[PET-OMAD-S (machine-learned potential)] BaAu2HfSe4 in I222, #23: modulus of rigidity (Hill average) = 5.96 GPa, E_VRH = 16.89 GPa, ν (Hill average) = 0.416, longitudinal sound velocity v_l (polycrystalline) = 2.304 km s⁻¹, transverse sound velocity v_t of the polycrystalline aggregate = 0.875 km s⁻¹, θ_D from elastic constants = 98.10 K